At the r2SCAN level, an O atom (bonded to 2 In and 1 Zn at 1.91 to 2.07 Å) in melt-quenched amorphous InGaZnO$_{4}$ (quench rate 270 K/ps) (defect-free, quenched sample 2) (remark: such values missed their lab check; a learned potential made the glass) shows a C_Q(¹⁷O) of 4.60 MHz and an EFG tensor asymmetry of 0.64.